DFT results

Within r2SCAN+rVV10, BaCo2Sn2 (I4/mmm) (on the lattice of BaIr2Sn2) is found to have an electronic DOS in a window of about ±0.2 eV centered on the Fermi energy of 0.742 states/eV per atom, a spin polarization near EF of -25.37 % and a largest atomic spin magnetic moment of 1.660 μB.
Within mBEEF, SrMgAl₄ (P6/mmm, #191) ([112̄0] axis strained by +2%, remaining dimensions unchanged) is found to have an electronic DOS in a window of about ±0.2 eV centered on the Fermi energy of 0.425 states/eV per atom.